DFT results

| Formula | Space group | System | Theory | Remark | Result |
|---|---|---|---|---|---|
| Cs$_4$ZnP$_2$ (cesium zinc phosphide) | R$\bar{3}$m | biaxially strained by +1.6% in the (0001) plane | PBEsol | - | strain energy 2.084 meV per atom; average in-plane stress (tensile positive) 0.494 GPa |
| Ti$_2$Pt$_2$GeSi | R3m | - | LDA | - | volume 16.7 Å3/atom |
| CsHF | C2/m | at 1.5 GPa | TPSS | - | calculated minimum direct band gap 6.116 eV |
| intermetallic MoAl$_5$ | P6$_3$22 | - | LDA (VWN) | - | N(E) within ~0.4 eV of E$_F$ 0.199 states/eV per atom |
| Sc$_4$AlN$_5$ (scandium aluminum nitride) | Immm | - | HISS | - | calculated minimum direct band gap 2.404 eV |
| Ni3V2O8 | Cmce | - | HSE06 | - | magnetization M 0.46 μB per atom |
| SrCa$_5$O$_6$ (strontium calcium oxide) | C2/m | (001) in-plane biaxial strain of -1.5%, no out-of-plane cell relaxation | r²SCAN | - | static dielectric constant κ 14.1 |
| Cs$_4$SiGeS$_6$ | Cm | - | AM05 | - | calculated energy band gap 2.58 eV |
| Ag$_2$SnSe$_3$ (silver tin selenide) | Imm2 | - | rev-vdW-DF2 | - | K$_0$ 44 GPa |
| MgCd2S2Se | Imm2 | - | PBEsol | - | calculated minimum direct band gap 1.359 eV |
| CaIr$_2$Ge$_2$ (calcium iridium germanide) | I4/mmm | - | MS-PBEl | doubtful: it includes the strain energy of another functional's geometry | E$_f$ -0.66 eV atom⁻¹ |
| Fr2BaSrF6 | Fm-3m | +2% biaxial strain in the (111) plane | r²SCAN | - | strain energy 2.815 meV per atom; average in-plane stress (tensile positive) 0.956 GPa |